DFT-r2SCAN gives a-Si–B–N–H (14 at.% Si, 50 at.% B, 30 at.% N and 6 at.% H, 2.748 g/cm3) (remark: a learned potential made the glass) a static relative permittivity of 13.776.
r2SCAN+rVV10 gives amorphous Hf71La23Al6 oxynitride with 36% N (remark: a learned potential made the glass) an electronic dielectric constant of 5.26 and a static relative permittivity of 23.8.
DFT-HSE06 gives C incorporated on the N site in a-O₀.₄₅₄₅Hf₀.₁₈₁₈Si₀.₁₈₁₈N₀.₁₈₁₈ (avg. over sites) (remark: this method failed its lab check in oxides; a learned potential made the glass) an effective correlation energy U_eff at q = +1 of 0.17 eV and an effective correlation energy U_eff at q = 0 of 0.19 eV.
r2SCAN+rVV10 gives a-Si₀.₅₃Y₀.₃La₀.₁₇O₁.₇₆₅ (remark: a learned potential made the glass) an amorphous limit of thermal conductivity (Cahill–Pohl) at 300 K of 0.93 W m-1 K-1, a high-T Cahill-Watson-Pohl minimum thermal conductivity of 1.0 W m-1 K-1, a longitudinal acoustic velocity of 5.25 km s⁻¹ and a shear wave velocity of 2.76 km s⁻¹.
r2SCAN+rVV10 predicts that a-Sb₀.₁₁Te₀.₆₉Se₀.₁₁S₀.₀₉ (remark: a learned potential made the glass) has a density ρ of 5.48 g/cm^3.
DFT-HSE06 gives C incorporated on the Si site in a-Si₀.₄N₀.₄O₀.₂ (avg. over sites) (remark: this method failed its lab check in oxides; a learned potential made the glass) a transition level ε(0/-) measured from the VBM of 3.50 eV, a transition level ε(0/-) measured down from the CBM of 1.18 eV, a transition level ε(-/2-) measured from the VBM of 2.72 eV, a transition level ε(-/2-) measured down from the CBM of 1.97 eV, a transition level ε(0/2-) measured from the VBM of 3.11 eV and a transition level ε(0/2-) measured down from the CBM of 1.58 eV.
r2SCAN+rVV10 predicts that amorphous Hf70Te30 oxide (remark: a learned potential made the glass; this method failed its lab check; its conductivities tend to be low) has a harmonic (Allen-Feldman) thermal conductivity at 100 K of 0.356 W m-1 K-1, a harmonic (Allen-Feldman) thermal conductivity at 150 K of 0.482 W m-1 K-1, a harmonic (Allen-Feldman) thermal conductivity at 200 K of 0.578 W m-1 K-1, a harmonic (Allen-Feldman) thermal conductivity at 250 K of 0.648 W m-1 K-1, a harmonic (Allen-Feldman) thermal conductivity at 400 K of 0.763 W m-1 K-1 and a harmonic (Allen-Feldman) thermal conductivity at 500 K of 0.799 W m-1 K-1.
r2SCAN+rVV10 predicts that a-Sb₀.₁₄Te₀.₈₆ (remark: a learned potential made the glass) has a density ρ of 5.826 g/cm^3, a modulus of elasticity in tension of 19.543 GPa, an average atomic coordination of 2.415, an avg. bond length of 2.878 Å and a ΔE_form of 0.085 eV/atom.
DFT-HSE06 gives Gd incorporated on the La site in a-O₀.₆₃₆₄La₀.₁₈₁₈Si₀.₁₈₁₈ (remark: this method missed its lab check; a learned potential made the glass; only 2 of 6 sites gave a value) a SD of vertical charge transition level from E_VBM across defect sites (q: -1 → 0) of 0.65 eV.
r2SCAN+rVV10 predicts that amorphous Al44Y23Hf19Ti14 oxide (remark: a learned potential made the glass; this method failed its lab check; its conductivities tend to be low) has a harmonic (Allen-Feldman) thermal conductivity at 100 K of 0.420 W m-1 K-1, a harmonic (Allen-Feldman) thermal conductivity at 150 K of 0.617 W m-1 K-1, a harmonic (Allen-Feldman) thermal conductivity at 200 K of 0.768 W m-1 K-1, a harmonic (Allen-Feldman) thermal conductivity at 250 K of 0.880 W m-1 K-1, a harmonic (Allen-Feldman) thermal conductivity at 400 K of 1.07 W m-1 K-1 and a harmonic (Allen-Feldman) thermal conductivity at 500 K of 1.13 W m-1 K-1.
r2SCAN+rVV10 predicts that a-HfSiOxNy (Hf:Si = 95:5, O:N = 50:50) (remark: a learned potential made the glass) has an amorphous limit of thermal conductivity (Cahill–Pohl) at 300 K of 0.94 W m-1 K-1, a high-T Cahill-Watson-Pohl minimum thermal conductivity of 1.0 W m-1 K-1, a longitudinal acoustic velocity of 4.96 km s⁻¹ and a shear wave velocity of 2.58 km s⁻¹.
r2SCAN with HSE06's shift predicts that a-Al₀.₄₁B₀.₃₇Mg₀.₂₂O₁.₃₉ (remark: a learned potential made the glass) has a calculated band gap energy by the Tauc method of 6.208 eV and a n(633 nm) of 1.604.
r2SCAN+rVV10 predicts that a-Ti₀.₃₆Ge₀.₃₁Hf₀.₂₆La₀.₀₇O₁.₉₆₅ (remark: a learned potential made the glass) has a density ρ of 5.608 g/cm^3, a modulus of elasticity in tension of 101.268 GPa, a mean number of nearest neighbours around a cation of 5.473, an avg. bond length of 2.001 Å and a ΔE_form of -2.960 eV/atom.
DFT-r2SCAN predicts that amorphous Si73La27 oxide (remark: a learned potential made the glass) has a static relative permittivity of 8.847.
DFT-r2SCAN predicts that tin tungsten aluminum oxide glass (W/(Sn+W+Al) = 0.2, Al/(Sn+W+Al) = 0.16) (remark: a learned potential made the glass) has a static relative permittivity of 12.185.
DFT-r2SCAN gives amorphous Ta38Ni26B22W14 (remark: a learned potential made the glass; this method failed its lab check) a sum of electronic and vibrational thermal conductivities at 300 K of 4.62 W m-1 K-1, a κ_e at 300 K of 4.14 W m-1 K-1 and a phonon contribution to the thermal conductivity at 300 K of 0.47 W m-1 K-1.